Simulation summary

Task: estimate the DD-PBE0 on HSE06 geometries result for an O–Zr defect pair (Oᵢ–Zr_In) in bixbyite diindium trioxide (No. 206) (charge 0, spin 1/2, on the In site with 6 O at a mean 2.19 Å, about C1 symmetry, nucleus: In with 6 O at 2.13 to 2.27 Å, 3.11 Å from the atom with the most spin) (remark: this charge is never the stable one; the isotropic part lacks core polarization).
Answer: Fermi contact hyperfine parameter a of ¹¹⁵In -45.4 MHz and axial hyperfine parameter b for indium-115 (with A∥ = a + 2b) -1.24 MHz